Computed values

r²SCAN gives BiLiCs₂F₆ (space group Fm3̄m, #225) a mass density of 5.61 g/cc and a cohesive energy of 3.91 eV per atom.
r²SCAN predicts that La₇Sb₃As₆ (space group Fm3̄m, #225) has a bulk elastic modulus of 64 GPa.
r2SCAN+rVV10 gives ScCuEuS₃ (space group Cmcm, #63) (remark: the magnetic order is undecided) a magnetic moment per atom of 0.00 μB/atom.
r²SCAN gives IrRe₂ (space group Pnma, #62) an E_f of -0.24 eV per atom.